With r2SCAN+rVV10, we obtain for HgBrCl in P21/m an energy above hull (E_hull) of 6 meV/atom, a cohesive energy per atom of 1.87 eV per atom, a ρ of 5.88 g cm⁻³ and a heat of formation with spin-orbit effects included of -0.681 eV per atom. When HgBrCl (phase not stated) is measured, the density is 5.72 g/cm³.

With r2SCAN, we obtain for Cr4GaGeN2 in P-6m2 a Bader partial charge averaged over Cr sites of 1.10 e, a Bader partial charge averaged over Ga sites of -0.53 e, a Bader partial charge averaged over Ge sites of -0.68 e and a Bader partial charge averaged over N sites of -1.59 e.

With r2SCAN+rVV10, we obtain for C14H16O4S in P-1 a volume per atom of 8.8 A^3/atom.

Calculations on RuH2Cl6 in C2/c with r2SCAN+rVV10 yield an electron effective mass at 2° from the c axis of 3.6 m₀, a me* along b of 32 m₀ and a CB effective mass me* at 2° from the a* direction of 41 m₀.

With r2SCAN, we obtain for Y2Rh5Zn2Sn in P4/mbm a volume per atom of 16.8 A^3/atom.

With r2SCAN+rVV10, we obtain for VTe3 in P21/c an electron effective mass m* (in-plane) of 3.2 m₀, an n-type DOS effective mass of 6.7 m₀, an effective density of states for electrons at T = 300 K of 4.3e+20 cm^-3, an energy offset of the next same-spin conduction band of 0.00 eV, a mh* of 7.6 m₀ and an in-plane hole effective mass of 6.1 m₀.

Calculations on InGaS3 in P61 with r2SCAN yield a valence-band separation Ev1 − Ev2 of 0.00 eV.

Calculations on Cs2YScSe4 in P-3m1 with r2SCAN+rVV10 yield an EFG tensor eigenvalue Vzz for Sc of 0.83 ×10²¹ V/m², an EFG asymmetry parameter η at the Sc site of 0.00, a magnitude of CQ(Sc) of 4.40 MHz and a highest ν_NQR(Sc) of 0.943 MHz.

With r2SCAN+rVV10 shifted to the HSE06 gap, we obtain for C13H11NS2 in P-1 a n (λ = 589 nm, E nearly ⊥ bc) of 1.66, a refractive index at 589 nm in a direction 42° from the b axis of 2.12 and a n(589 nm) at 25° from c of 2.33.

Calculations on Sc4Co2Rh in R-3m with r2SCAN yield a ρλ along the worst axis of 35.3 ×10⁻¹⁶ Ω m².

Calculations on Zr2NbSn in P4/mmm with r2SCAN yield a reflectivity at 450 nm of 53 %, a reflectivity at 550 nm of 55 %, a reflectivity at 633 nm of 56 % and a reflectivity at 650 nm of 56 %.

Calculations on NaMnP2O7 in P21 with r2SCAN+U yield an effective mass of holes at an angle of 21° to [101] of 2.4 m₀, a mh* along b of 2.7 m₀ and an effective mass of holes at an angle of 4° to [10−1] of 25 m₀.